First-principles data

An O atom (bonded to 2 Ga and 1 Zn; 2.57 Å from the defect) at an O vacancy holding one H (charge -1; as H on metal; the missing O was bonded to 1 Ga and 2 Zn; nearest metals Ga at 1.8 Å, Zn at 2.1 Å, Zn at 2.6 Å, In at 2.9 Å and Ga at 3.1 Å) in a-InGaZnO4 at a low density of 5.53 g/cm³ was studied in LAK on r2SCAN geometries (remark: such values missed their lab check; a learned potential made the glass; the structure isn't a minimum in HSE06; it may ionize in a larger cell; metals trap two of the electrons, and in HSE06 such forms are almost never as stable as charge +1; includes a lasting rearrangement of the glass), where its electric quadrupole coupling constant C_Q of the O-17 nucleus equals 3.94 MHz.